DFT results

rhombohedral ordered Ge0.0625Si0.9375 (No. 146), P substituting for Si (site 5 of 7), 1 in every 30 substituted by r²SCAN → electronic DOS in a window of about ±0.4 eV centered on the Fermi energy 0.181 states/eV per atom